[GAM] Al2NP in P3m1, +0.8% biaxial strain in the (11-20) plane (remark: without LO-TO splitting): highest zone-center phonon frequency = 615 cm⁻¹
[GGA-PBEsol] In2AlP2Sb in No. 164: density of states within about 0.2 eV of the Fermi level = 0.366 states/eV per atom
[rVV10] InSbSeTe2 in No. 12, uniaxially strained by +2% along [010]: lattice constant a = 19.79 Å, lattice constant b = 4.348 Å, lattice constant c = 7.414 Å, density = 5.986 g/cm³, mean distance to the nearest neighbour = 2.905 Å, shortest distance from Se to its first shell of neighbours = 2.843 Å
[rev-vdW-DF2] HfZrPtSe6 in No. 156: formation energy = -1.05 eV per atom
[PET-MAD-S 1.6 (machine-learned potential)] CsZn4P2As in No. 123: lowest optical phonon at the zone centre (negative if imaginary) = 51.88 cm⁻¹
[vdW-DF3-opt2] RbBaHgSb in No. 216: mean electron effective mass = 0.19 electron masses
[optB86b-vdW] Y2ZnAl in Immm: density of states within about 0.4 eV of the Fermi level = 0.652 states/eV per atom
[r²SCAN] PdGaSn in No. 216, in the PdAlSn lattice (remark: without LO-TO splitting): highest zone-center phonon frequency = 173 cm⁻¹
[vdW-DF] YPd in No. 63, uniaxially strained by +2.4% along [010]: volume = 23.5 Å³ per atom
[r²SCAN] ZrTa2Ru in No. 99: resistivity from phonons at 300 K (in the basal plane) = 14.63 μΩ cm, resistivity from phonons at 300 K (along c) = 30.30 μΩ cm, electron-phonon coupling constant λ = 0.510, electrons' mean free path at 300 K = 6.134 nm
[GGA-PBEsol] BeZn3Se3Te in No. 156: formation energy = -0.56 eV per atom
[GGA-PBEsol] ZrNbRuC in No. 187: volume = 14.3 Å³ per atom